formula & symmetry & functional & result \\
\hline
CuMnTeO$_6$ & Pc & r2SCAN meta-GGA & volume 10.3 Å3/atom \\
Ba3CrO6 & C2/m & HSE06 hybrid DFT & volume 15.8 Å3/atom \\
orthorhombic Mn2YB6 & #71 & r2SCAN meta-GGA & net magnetic moment μ 0.00 μ_B/atom \\
Zr$_4$IrGa & P4/mcc & DFT (PBEsol) & E$_f$ -0.56 eV/atom \\
MgSeO$_4$ & Pnma & r2SCAN meta-GGA & volume 12.4 Å3/atom \\
LaScGe$_2$O$_7$ & C2 & HSE06 hybrid DFT & HSE06 Young's modulus 130 GPa; shear modulus G 49 GPa; bulk modulus 127 GPa; Debye temp. 442 K \\
Zr$_5$Pb$_3$O & P6$_3$/mcm & DFT (PBEsol) & volume 20.0 Å3/atom \\
CaAg$_2$Te$_2$ & P$\bar{3}$m1 & r2SCAN+rVV10 & first-step O$_2$ uptake by mass 3.1 % \\
K$_2$NaAlAs$_2$ & Ibam & HSE06 hybrid DFT & calculated band gap 1.95 eV \\
Mn7Co & Im-3m & r2SCAN meta-GGA & shear modulus G 58 GPa; Young's modulus of elasticity 143 GPa \\
CaAl$_4$ & I4/mmm & r2SCAN meta-GGA & E$_f$ -0.22 eV/atom \\
crednerite (CuMnO$_2$) & - & r2SCAN+U & shear modulus G 44 GPa; Young's modulus of elasticity 117 GPa \\